DFT results

- monoclinic P21/c Hf<sub>0.5</sub>Zr<sub>0.5</sub>O<sub>2</sub> co-doped with Sc (6.25%) and P (6.25%) on the cation sublattice, stress-free, one quasi-random Hf14Zr14Sc2P2O64 cell: r2SCAN+rVV10 effective coordination of P atoms 4.0, average bond length of P 1.554 Å, effective coordination of O atoms 3.0, average bond length of O 2.049 Å